Simulation summary

Formula  Case  Functional  Remark  Result
zinc at the coincidence-lattice interface between Ru(0001) and the Ta-terminated (0001) face of WC-type TaN  1 solute per 1.01 nm², 16:13 surface unit cell match, twist angle 13.9°, TaN strain 2.2% and 2.2%  RPBE  not checked against measurements; an idealized interface, with no sites tried inside the TaN  min E_seg vs. substitutional solute in bulk Ru (E_seg < 0: segregation favored) -0.49 eV
hcp Ru Σ13 (31-40)[0001] symmetric tilt grain boundary containing Ge  solute on the Ru site 0.6 Å away from the interface plane, boundary area of 0.83 nm² per solute atom  r2SCAN  this method missed its lab check  segregation energy relative to a substitutional site in bulk Ru (negative = favorable segregation) -1.30 eV